Calculated properties

## β-Ga2O3 (C2/m) with W on 8.33% of the Ga sites (3.2×10²¹ cm⁻³), periodic array of neutral dopants, site beside 6 O, at the undoped r2SCAN lattice, site symmetry m, no spin-orbit coupling
HSE06 on r²SCAN geometries results
remark: not checked against measurements
computed mean energy of the majority-spin W d level in the gap (above the valence band edge): 3.62 eV
computed bottom of the majority-spin W d level in the gap (above the valence band edge): 3.17 eV
computed top of the majority-spin W d level in the gap (above the valence band edge): 3.84 eV
filling of the majority-spin W d level in the gap: 100 %
share on W of the majority-spin W d level in the gap: 79 %

## CdZrO3 crystallized in a perovskite lattice, unstressed R3c structure, pseudo-cubic axes ordered a ≤ b ≤ c
DFT (PBEsol) results
remark: the same calculation in PBEsol on the r2SCAN+rVV10 structure missed its lab check
electronic contribution to the permittivity along a: 5.23
high-frequency relative permittivity ε∞ in the b direction: 5.23
high-frequency dielectric constant along c: 5.23

## glassy InGaZnO4, O atom (neighbours Ga at 1.97 Å (which has 4 O), Ga at 1.99 Å (4 O), Ga at 2.02 Å (4 O), Zn at 2.20 Å (5 O); 2.43 Å from the defect) at an O vacancy (charge +2; the missing O was bonded to 1 Ga and 2 Zn; nearest metals Zn at 1.9 Å, Ga at 2.1 Å, Zn at 2.6 Å, Zn at 2.8 Å and Zn at 3.3 Å)
HSE06 ΔSCF on r²SCAN geometries results
remark: not checked against measurements; a learned potential made the glass; without the cell's charged background, about 0.2 eV higher per unit of positive charge
O 1s XPS binding energy shift vs. the mean over O atoms in the defect-free film: 0.91 eV

## aqueous equilibrium C2H6O7P2²⁻ ⇌ C2H5O7P2³⁻ + H⁺, ligand, in any protonation state: 1-hydroxyethane-1,1-diphosphonate
r²SCAN-D4/SMD//B3LYP-D4 with no outer waters and a literature proton hydration energy results
remark: the same calculation in ωB97M-V/SMD missed its lab check; the method's mean absolute error on like measurements is 3.4 log units
acid ionization constant (pK_a) at 25 °C: 9.9

## the gas-phase dissociative ionization e⁻ + Sb(SiMe3)3 → Sb(SiMe3)2 + SiMe3⁺ + 2 e⁻
ωB97M-V//ωB97X-D3(BJ) results
remark: not checked against measurements
0 K thermochemical threshold energy: 8.86 eV

## SiC (carborundum) (F-43m, cubic), Shockley partial with its Burgers vector at 30° to the dislocation line, Burgers vector 1/6⟨112⟩, line along ⟨110⟩, glide plane (111), core structure: shuffle set, without the glide set's core column, dipole array with cores 14 Å apart
r2SCAN meta-GGA results
remark: not checked against measurements; the cell has little or no gap, so it may not be converged
Ec at r0 = b, C/Si core average: 1.245 eV/Å
total energy per unit length of dislocation line, E_core + Eel + ESF, C/Si core average: 1.811 eV/Å

## amorphous In-Ga-Zn-O (In:Ga:Zn = 1:2:1), O atom (neighbours Ga at 1.85 Å (which has 4 O), Zn at 1.95 Å (4 O), In at 2.09 Å (4 O); 3.35 Å from the defect) at an O vacancy (charge 0; the missing O was bonded to 1 In, 2 Ga and 1 Zn; nearest metals Ga at 1.6 Å, In at 1.6 Å, Zn at 1.9 Å, Ga at 3.2 Å and Ga at 3.2 Å)
LAK ΔSCF on r²SCAN geometries results
remark: not checked against measurements; a learned potential made the glass; includes a lasting rearrangement of the glass
O 1s XPS binding energy shift vs. the mean over O atoms in the defect-free film: -0.57 eV

## reaction Mo(CH2CHCH2)Cp(CO)2* → Mo(cyclo[CCHCHCHCH])(CH2CHCH2)(CO)2* + H* on Mo(321)
harmonic transition-state theory on r²SCAN+rVV10//rev-vdW-DF2 results
remark: the same calculation in rev-vdW-DF2 missed its lab check on barriers; a lower path, on which other bonds change too, may exist; the barrier may be far too high, as the path may not begin at the reactant's lowest pose
log10 k_fwd (s⁻¹) at 200 °C: -11.3
log10 k_fwd (s⁻¹) at 300 °C: -6.8
log10 k_fwd (s⁻¹) at 400 °C: -3.7
log10 of the reverse rate coefficient in s⁻¹ per surface site at 300 °C, for unit coverages of the reacting species: -18.5
log10 of the reactive uptake coefficient per gas-surface collision at T = 300 °C: 0.0

## ionization equilibrium [Cu(NH3)(H2O)2]⁺ ⇌ H⁺ + [Cu(NH3)(OH)] + H2O in aqueous media
ωB97M-V/SMD//B3LYP-D4 with 12 explicit outer waters results
remark: this method missed its lab check; the method's mean absolute error on like measurements is 1.6 log units
acid ionization constant (pK_a) at 25 °C: 6.7
standard Gibbs free energy of reaction at 25 °C: 38.5 kJ mol⁻¹

## MFM capacitor at 0 V (ferroelectric: tetragonal P4mm BaTiO3 (001), both electrodes: Pd (001)), 17 cation planes thick, ending in TiO2, fcc Pd strained to fit the film, abrupt single-domain model
RPBE on r²SCAN+rVV10 geometries results
remark: not checked against measurements; carriers spilled into the film in r2SCAN+rVV10, so barriers and fields reflect a pinned band edge, not the interface
out-of-plane electric field in the film (negative when opposite to the polarization): -1.8 MV/cm

## wurtzite beryllium monoxide, Cr dopant on a Be site (Cr_{Be}), q = -1, S = 5/2, without phonon–carrier scattering, n_def = 1×10²⁰ cm⁻³
PBEsol (partly with r²SCAN force constants) + T-matrix and Boltzmann transport results
remark: the same calculation in r2SCAN missed its lab check on dopants that give free carriers; the defect's scattering is probably a little low; leaves out scattering by the defect's spin or reorientation
κL (⊥ c, 300 K): 153 W/m-K
lattice contribution to the thermal conductivity in the c direction at 300 K: 162 W/m-K

## clean α-Al2O3(0001) surface, ordered monolayer of the thiol C6H5F9S (R-SH → RS* + H*, R = 1H,1H,2H,2H-perfluorohexyl, H* on a surface anion), coverage 3.41 molecules nm⁻², 2 per surface cell
rev-vdW-DF2 results
remark: this kind of calculation missed its lab check; such tilts were far too large
tail tilt ⟨θ⟩ from the surface normal: 47.5 deg

## lone molybdenum adatom on a pseudomorphic Nb monolayer film on W(110)
DFT (PBEsol) results
remark: not checked against measurements; the added element's arrangement is assumed
Ed (hopping, easiest direction): 0.373 eV

## isolated neutral P–P atom pair, lowest potential curve found, separated-atom asymptote set to zero
scalar-relativistic ωB97M-V results
remark: not checked against measurements
E_int at R = 0.4 Å: 1108.3 eV
E_int at R = 0.45 Å: 812.2 eV
E_int at R = 0.5 Å: 598.5 eV
E_int at R = 0.6 Å: 342.9 eV
E_int at R = 0.7 Å: 210.7 eV
E_int at R = 0.8 Å: 136.5 eV

## the gas-phase ion-pair formation e⁻ + SnMe2(OH) → SnMe(OH)⁺ + CH3⁻ + e⁻
r²SCAN-D4//ωB97X-D3(BJ) results
remark: not checked against measurements
0 K thermochemical threshold energy: 9.40 eV

## amorphous In-Ga-Zn-O (In:Ga:Zn = 1:3:2), Zn atom (neighbours O at 1.91, 1.94, 1.96 and 2.32 Å; nearest metal Ga at 2.82 Å; 2.35 Å from the defect) at interstitial H (charge +1; as a hydroxyl; nearest metals Zn at 2.4 Å, Zn at 2.5 Å, Ga at 2.6 Å, Zn at 2.7 Å and In at 2.7 Å)
r2SCAN meta-GGA results
remark: not checked against measurements; a learned potential made the glass; without the cell's charged background, about 0.2 eV higher per unit of positive charge; with the core hole its sign may differ
initial-state Zn 1s core-level binding energy shift relative to the Zn average in the defect-free film: 0.72 eV
defect-induced initial-state shift in the Zn 1s binding energy of the same atom: 0.57 eV